Calculated properties

interstitial H in amorphous In-Zn-O with an In/Zn atomic ratio of 1/2, 156-atom sample no. 6, Fermi level at the conduction band minimum, against ½H2 by DD-PBE0 (remark: a learned potential made the glass; the activation energy is too high, to judge by measurements) → combined formation (lowest) and long-range migration energy, E_f + E_b, in the +1 charge state 0.49 eV
O-vacancy defect in a-In-Ga-Zn-O of metal composition In:Ga:Zn = 4:1:1 (atomic), 174-atom sample no. 5, Fermi level at the conduction band minimum, against ½O2 by HISS (remark: a learned potential made the glass; not checked against measurements; a lower path may be missing) → combined formation (lowest) and long-range migration energy, E_f + E_b, in the +2 charge state 4.39 eV
missing oxygen atom in the amorphous In₂O₃ network, 180-atom sample no. 1, Fermi level at the conduction band minimum, against ½O2 by HISS (remark: a learned potential made the glass; not checked against measurements; corrected for the glass's own relaxation; a lower path may be missing) → combined formation (lowest) and long-range migration energy, E_f + E_b, in the +2 charge state 2.99 eV
interstitial H in amorphous In-Ga oxide (In:Ga = 1:2), 180-atom sample no. 1, Fermi level at the conduction band minimum, against ½H2 by r2SCAN (remark: a learned potential made the glass; the activation energy is too high, to judge by measurements) → combined formation (lowest) and long-range migration energy, E_f + E_b, in the +1 charge state 0.38 eV
interstitial H in amorphous In-Ga oxide (In:Ga = 1:1), 180-atom sample no. 3, Fermi level at the conduction band minimum, against ½H2 by HSE06 (remark: a learned potential made the glass; the activation energy is too high, to judge by measurements) → combined formation (lowest) and long-range migration energy, E_f + E_b, in the +1 charge state 0.40 eV
an O vacancy in amorphous InGaZnO4 of low density (5.53 g/cm³), 168-atom sample no. 3, Fermi level at the conduction band minimum, against ½O2 by r2SCAN (remark: a learned potential made the glass; not checked against measurements; corrected for the glass's own relaxation) → combined formation (lowest) and long-range migration energy, E_f + E_b, in the +2 charge state 3.37 eV
V_O defect in amorphous Ga-Zn oxide, Ga/Zn = 5/1, 174-atom sample no. 6, Fermi level at the conduction band minimum, against ½O2 by HISS (remark: a learned potential made the glass; not checked against measurements) → combined formation (lowest) and long-range migration energy, E_f + E_b, in the +2 charge state 6.55 eV
V_O defect in amorphous In-Ga oxide, In/Ga = 2/1, 180-atom sample no. 4, Fermi level at the conduction band minimum, against ½O2 by DD-PBE0 (remark: a learned potential made the glass; not checked against measurements) → combined formation (lowest) and long-range migration energy, E_f + E_b, in the +2 charge state 3.68 eV